formula	space group	functional	computed band gap [eV]	experimental value
Mg3Al3N5	Pc	GW (G0W0 from r2SCAN)	4.13	-
Bi2S5	P2_1	r2SCAN+rVV10	1.17	-
TiVF6	Fm-3m	HSE06	1.26	-
Ba2Mn2ZnAs2Te2	P-4m2	HSE06	1.23	-
Y2Ti3B2	P63/mmc	r²SCAN	0.00	-
InGaSnO5	P2/m	HSE06	3.26	-
K3LiMg2Mn2Zn7P8Te	Cm	HSE06	1.57	-
Mg2HfSe4	Cmmm	HSE06	1.81	-
CaC2-II	C2/c	HSE06	3.20	-
NaBeSb	P6_3/mmc	r²SCAN	1.21	-
SrO2 (strontium dioxide)	Immm	DD-RSH-CAM with spin-orbit coupling	6.80	-
NiBe2	Pnma	r²SCAN	0.00	-
Ni2Pd4Te	P4/mmm	PBEsol	0.00	-
Ag16Zn15MnF48	I4/mmm	HSE06	0.88	-
Mg4TiN4	P-1	HSE06	2.78	-
BaO (baria)	P4_2/mmc	an optimally tuned hybrid with spin-orbit coupling	3.41	BaO (NaCl structure, Fm-3m): band gap 3.98 eV (2 K, direct, at X)